Simulation summary

BaMgAgBi [No. 216] / GGA-PBEsol / density of states within about 0.2 eV of the Fermi level 0.206 states/eV per atom / mean Fermi velocity 5.299 10⁵ m/s / shear modulus (Hill average) 6.65 GPa / Young's modulus (Hill average) 18.86 GPa / elastic constant C11 62.36 GPa / elastic constant C12 26.70 GPa
LaAuZn₃ [No. 107], on the lattice of SrAuZn3 / r²SCAN / density of states within about 0.2 eV of the Fermi level 0.684 states/eV per atom / Drude plasma energy (mean over directions) 5.185 eV / Drude plasma energy (in the basal plane) 5.468 eV / Drude plasma energy (along c) 4.565 eV / resistivity times mean free path, ρλ (mean over directions) 10.57 10⁻¹⁶ Ω m² / resistivity times mean free path, ρλ (in the basal plane) 9.125 10⁻¹⁶ Ω m²
Hf₂Ta₃Pt [No. 166] / r²SCAN / density of states within about 0.2 eV of the Fermi level 0.663 states/eV per atom
IrRh [No. 166] / HISS+SOC / density of states within about 0.2 eV of the Fermi level 0.696 states/eV per atom / mean Fermi velocity 7.789 10⁵ m/s
Ca₂BiSb₂ [No. 71], +2.4% biaxial strain in the (100) plane, other dimensions held / rMS-RPBEl / density of states within about 0.2 eV of the Fermi level 0.437 states/eV per atom / energy relative to the unstrained cell 9.394 meV/atom / mean in-plane stress, positive in tension 1.909 GPa
L12 ZrIr3 [Pm-3m] / HSE / density of states within about 0.2 eV of the Fermi level 0.477 states/eV per atom / mean Fermi velocity 6.412 10⁵ m/s
LaZr₃ [No. 187] / r2SCAN+SOC / density of states within about 0.2 eV of the Fermi level 1.087 states/eV per atom / mean Fermi velocity 2.677 10⁵ m/s
InGaTe [No. 156], +1% uniaxial strain along [0001] / HSE / density of states within about 0.2 eV of the Fermi level 0.241 states/eV per atom / mean Fermi velocity 7.622 10⁵ m/s / energy relative to the unstrained cell 0.146 meV/atom / uniaxial stress, positive in tension 0.091 GPa